DFT results

A neutral missing aluminum atom (v_Al) in AlGa₃S₂Se₂ (P3m1) (32-atom cell, from the pure elements) was studied in SevenNet-l3i5 (machine-learned potential) (remark: doubtful: it includes the strain energy of another functional's geometry), where its E_form equals 2.65 eV.
A lithium atom occupying a germanium lattice site (Li_Ge) in germanium disulfide (GeS₂) (P4₂/nmc) (1 in 8) was studied in r2SCAN+D3(BJ), where its lattice constant a equals 3.432 Å, its lattice constant c equals 11.11 Å, its average of the 4 shortest interatomic distances from the doping site equals 2.285 Å and its change in average atomic volume equals -1.202 %.